With PBEsol, we obtain for phosphorus incorporated on the sulfur sublattice (site 2 of 3) in Cd8S7Se in Cmmm (7.14% P doping) a unit cell dimension a of 7.686 Å, a b lattice parameter of 21.83 Å, a lattice constant c of 3.837 Å, a mean distance between the dopant and its 6 nearest neighbours of 2.687 Å and a per-atom volume change ΔV/V_0 of 0.208 %.
Calculations on a neutral W vacancy in tetragonal WSi2 in I4/mmm (27-atom cell, Si-rich) with MACE-MPA-0 (machine-learned potential) yield an E_form of 1.89 eV.
Calculations on TiTaO4 in I41md with PBEsol yield a ΔH_f of -2.93 eV per atom.
With PBEsol, we obtain for chlorine incorporated on the selenium sublattice in Zn2SeTe in R3m (sublattice concentration 1/7) a substitutional energy of 1.02 eV.